{"compound": "Zn3NiZr2", "system": "thin (10-10)-oriented layer, ~9 Å thick, indexed on the ordered crystal's axes, outermost Zn replaced by Ag", "method": "DFT-PBEsol", "work function Φ [eV]": 3.85}
{"compound": "B-V2O5", "space_group": "C2/c, No. 15", "system": "N_O (site 1 of 3), 5% N-doped", "method": "DFT-HSE06", "unit-cell parameter a [angstrom]": 11.87, "unit-cell parameter b [angstrom]": 4.667, "unit-cell edge length c [angstrom]": 5.382, "mean distance between the dopant and its 2 nearest neighbours [angstrom]": 1.863, "relative change in volume per atom [%]": 1.239}
{"compound": "ordered Cd0.8Zn0.2S", "space_group": "R3m, No. 160", "method": "Stillinger-Weber (force field)", "C44 [GPa]": 36.78, "polycrystalline Poisson's ratio ν (Hill average)": 0.251, "vL (polycrystal) [km s⁻¹]": 5.103, "vt (polycrystal) [km s⁻¹]": 2.942, "Debye temperature ΘD from the average sound velocity [K]": 338.6}
{"compound": "Sn4Ca4Sr3Ba", "space_group": "Pm, No. 6", "method": "DFT-HSE06", "average bond length from Ba to its 16 closest atoms [angstrom]": 4.044, "average bond length from Sr to its 16 closest atoms [angstrom]": 4.022}
{"compound": "TiAl3-type InPd3", "system": "Sb_Pd (site 2 of 2), 6.67% Sb-doped", "method": "r2SCAN+rVV10", "D(E) averaged from about 0.4 eV below to about 0.4 eV above EF [states/eV per atom]": 0.373}
{"compound": "BaMgAgGe2", "space_group": "I-4m2", "system": "As substituting for Ge, 1 in 10", "method": "HISS", "D(E) averaged from about 0.4 eV below to about 0.4 eV above EF [states/eV per atom]": 0.205}
{"compound": "Al4GaIn3Sb8", "space_group": "Pm, No. 6", "system": "neutral V_Sb (site 1 of 8), 32-atom supercell, elemental reference states", "method": "DFT-HSE06", "remark": "doubtful: it includes the strain energy of another functional's geometry", "formation energy E_f [eV]": 2.61}
{"compound": "bixbyite In2O3", "space_group": "Ia-3", "system": "Cr substituting for In (site 1 of 2), 1 in 16", "method": "DFT-HSE06", "remark": "doubtful", "calculated widest band gap in the vicinity of the Fermi level [eV]": 2.348, "observed": "undoped In2O3 (cubic, Ia-3): band gap = 2.6 eV (indirect, forbidden)"}
{"compound": "GaNaO2", "system": "thin (010)-oriented layer, ~7 Å thick, outermost Na replaced by Ag", "method": "DFT-HSE06", "calculated bandgap [eV]": 2.54}
{"compound": "Y2Sb", "space_group": "P4/nmm, No. 129", "system": "(101) surface plane, 11.7-Å-thick slab", "method": "DFT (LDA)", "work function Φ [eV]": 2.93}
{"compound": "Co4IrFe", "space_group": "Pmmm, No. 47", "method": "OFR2", "remark": "not the ground state; doubtful: it includes the strain energy of another functional's geometry", "E_form [eV per atom]": 0.06}
{"compound": "IrRu3", "space_group": "P-6m2, No. 187", "system": "(11-20) surface plane, 8.1-Å-thick slab", "method": "DFT-r2SCAN", "E_surf [J/m²]": 3.64}